DFT results

* Ca2Pd2Sn (space group Fdd2, #43): r²SCAN bulk elastic modulus 60 GPa
* Cs4AgAuI2 (space group P2/m, #10): r2SCAN+rVV10 E_form -0.87 eV per atom
* C10H10Cl2N2O (space group P-1, #2): r2SCAN+rVV10 C 2p electron count per atom (filled states) 2.7, mean energy of the filled carbon 2p states measured from the valence band edge -4.80 eV, H 1s electron count per atom (filled states) 0.6, mean energy of the filled hydrogen 1s states measured from the valence band edge -5.12 eV, O 2p electron count per atom (filled states) 4.6, mean energy of the filled oxygen 2p states measured from the valence band edge -3.18 eV
* Ca2Mg3Ga2 (space group C2/m, #12): r²SCAN 3d-projected local density of states at the Fermi level per eV per calcium atom 0.57, 4s-projected local density of states at the Fermi level per eV per gallium atom 0.038, 4p-projected local density of states at the Fermi level per eV per gallium atom 0.67